First-principles data

According to CCSD(T)//PBE0-D3(BJ), the gas-phase reaction PCl2(NEtMe) → PCl2 + NEtMe (remark: not checked against measurements) has a reaction enthalpy for bond cleavage at 298 K of 304.4 kJ mol⁻¹.
According to ωB97M-V//PBE0-D3(BJ), the gas-phase reaction AuMe3(PMe3) → AuMe3 + PMe3 (remark: this method missed its lab check) has a reaction enthalpy for bond cleavage at 298 K of 176.2 kJ mol⁻¹, a reaction free energy at 298 K and 1 bar of 123 kJ mol⁻¹, a reaction free energy at 500 K and 1 bar of 86 kJ mol⁻¹ and a reaction free energy at 700 K and 1 bar of 51 kJ mol⁻¹.
According to r2SCAN-D4//PBE0-D3(BJ), the gas-phase reaction PMe2(iPr) → PMe2 + iPr has a reaction enthalpy for bond cleavage at 298 K of 254.4 kJ mol⁻¹.
At the PBE0-D3(BJ) level, the gas-phase reaction SiF3(OAc) → SiF3 + OAc (remark: not checked against measurements) shows a reaction enthalpy for bond cleavage at 298 K of 492.7 kJ mol⁻¹ and an entropy of reaction at 298 K and 1 bar of 187 J/(mol K).
At the CCSD(T)//PBE0-D3(BJ) level, the gas-phase reaction HfHCl3 → HfHCl2 + Cl (remark: not checked against measurements) shows a reaction enthalpy for bond cleavage at 298 K of 522.3 kJ mol⁻¹.
According to ωB97M-V//PBE0-D3(BJ), the gas-phase reaction AlMe2(dmae) → AlMe2 + dmae (dmae: 2-dimethylaminoethoxo) (remark: not checked against measurements) has a reaction enthalpy for bond cleavage at 298 K of 581.2 kJ mol⁻¹, a reaction free energy at 298 K and 1 bar of 518 kJ mol⁻¹, a reaction free energy at 500 K and 1 bar of 475 kJ mol⁻¹ and a reaction free energy at 700 K and 1 bar of 434 kJ mol⁻¹.
According to PBE0-D3(BJ), the gas-phase reaction Cu(hfac)(vtms) → Cu(hfac) + SiMe3(vinyl) (hfac: hexafluoroacetylacetonato, vtms: vinyltrimethylsilane) (remark: this method missed its lab check) has a reaction enthalpy for bond cleavage at 298 K of 181.5 kJ mol⁻¹ and an entropy of reaction at 298 K and 1 bar of 186 J/(mol K).
According to ωB97M(2)//PBE0-D3(BJ), the gas-phase reaction LaCp2F → LaCp2 + F (remark: not checked against measurements) has a reaction enthalpy for bond cleavage at 298 K of 644.5 kJ mol⁻¹.
According to r2SCAN-D4//PBE0-D3(BJ), the gas-phase reaction GeH3Cl → GeH2Cl + H has a reaction enthalpy for bond cleavage at 298 K of 334.4 kJ mol⁻¹.
According to ωB97M(2)//PBE0-D3(BJ), the gas-phase reaction WCl4(OiPr)2 → WCl3(OiPr)2 + Cl (remark: the functionals disagree widely) has a reaction enthalpy for bond cleavage at 298 K of 260.9 kJ mol⁻¹.
At the PBE0-D3(BJ) level, the gas-phase reaction Si(OMe)3(acac) → Si(OMe)2(acac) + OMe (acac: acetylacetonato) (remark: not checked against measurements) shows a reaction enthalpy for bond cleavage at 298 K of 269.6 kJ mol⁻¹ and an entropy of reaction at 298 K and 1 bar of 187 J/(mol K).
At the r2SCAN-D4//PBE0-D3(BJ) level, the gas-phase reaction AlCl2(OSiH3) → AlCl2 + OSiH3 (remark: not checked against measurements) shows a reaction enthalpy for bond cleavage at 298 K of 523.1 kJ mol⁻¹.
According to ωB97M(2)//PBE0-D3(BJ), the gas-phase reaction TiCl3Br → TiCl3 + Br has a reaction enthalpy for bond cleavage at 298 K of 316.0 kJ mol⁻¹.
At the r2SCAN-D4//PBE0-D3(BJ) level, the gas-phase reaction Co(CO)2(NO)(OH2) → Co(CO)2(NO) + H2O (remark: this method missed its lab check; the program warned about an electronic state) shows a reaction enthalpy for bond cleavage at 298 K of 60.9 kJ mol⁻¹.
At the PBE0-D3(BJ) level, the gas-phase reaction BMe2(NEtMe) → BMe2 + NEtMe (remark: not checked against measurements) shows a reaction enthalpy for bond cleavage at 298 K of 494.5 kJ mol⁻¹ and an entropy of reaction at 298 K and 1 bar of 201 J/(mol K).
At the r2SCAN-D4//PBE0-D3(BJ) level, the gas-phase reaction SiH3(CH2Ph) → SiH3 + CH2Ph shows a reaction enthalpy for bond cleavage at 298 K of 280.0 kJ mol⁻¹.